DFT results

Formula & System & Functional & Remark & Core-level Co 2p3/2 binding energy (from the Fermi level, calibrated to one measured line) [eV] \\
\hline
bare Co(0001) & surface Co atom (bonded to 9 Co, and to O of the adsorbate; 0.1 Å above the adsorbate-free surface's top heavy atom; one of 2 alike) beside intact adsorbed butanal, coverage 1.19 per nm² & r²SCAN ΔSCF on r²SCAN+rVV10 geometries & its lab check passed, but had no case like this; its calibration, in a metal, may not carry over; about the mean of a spin-split line & 778.37 \\